Q: What does r²SCAN give for orthorhombic GeNbS4 (space group Amm2, No. 38)?
A: The visible light transmission (VLT) at 200 nm film thickness is 21 %, the R(555 nm) is 24 %, the quasi-static Q_LSPR (−ε_1/ε_2) at 555 nm is 0.00 and the difference in reflectivity between polarization directions at a wavelength of 555 nm is 12 points.

Task: estimate the r²SCAN result for TiCoP (space group Pnma).
Answer: visible light transmission (VLT) at 200 nm film thickness 0.0 %, R(555 nm) 50 %, quasi-static Q_LSPR (−ε_1/ε_2) at 555 nm 0.00 and difference in reflectivity between polarization directions at a wavelength of 555 nm 15 points